| Crystal | Space group | Functional | Energy of formation [eV/atom] | expt. |
|---|---|---|---|---|
| Al2 Mn1 Si1 | P4<sub>2</sub>nm, no. 102 | r2SCAN | -0.11 | - |
| Au4 La3 Si4 | Immm, no. 71 | r2SCAN+rVV10 | -0.84 | - |
| Ga3 Li1 P2 Se2 | Fmm2, no. 42 | r2SCAN | -0.67 | - |
| Mn1 O3 Sc1 | P2<sub>1</sub>/c, no. 14 | r2SCAN | -2.94 | - |
| L21 ErAu<sub>2</sub>In | - | PBEsol | -0.74 | - |
| Ca3 Ga4 O9 | Cmm2, no. 35 | r2SCAN+rVV10 | -2.62 | - |
| O1 Pb2 Ti6 | P-3m1, no. 164 | r2SCAN | -0.76 | - |
| Bi1 Ca2 F1 | P4/nmm, no. 129 | r2SCAN | -1.98 | - |
| ilmenite-type NaNbO3 | R-3 | PBEsol | -2.56 | NaNbO3 (Pbcm): formation enthalpy -1315.9 kJ/mol (298 K) |
| Ga2 Ge2 O7 | C2/c, no. 15 | r2SCAN | -1.91 | - |
| α'-Sr<sub>2</sub>SiO<sub>4</sub> | Pnma, no. 62 | r2SCAN | -3.29 | formation enthalpy -2270.5 kJ/mol (298 K) |
| Cu1 Ni2 O6 Te1 | P1, no. 1 | r2SCAN+U | -1.14 | - |
| Ag1 O4 P1 | C2/c, no. 15 | r2SCAN+rVV10 | -1.43 | - |
| Bi1 Hf1 Ni1 | F-43m, no. 216 | r2SCAN+rVV10 | -0.25 | - |
| Pt1 Sb1 Te1 | P2<sub>1</sub>3, no. 198 | r2SCAN+rVV10 | -0.43 | - |
| Gd1 In1 Mg1 | P-62m, no. 189 | r2SCAN | -0.49 | - |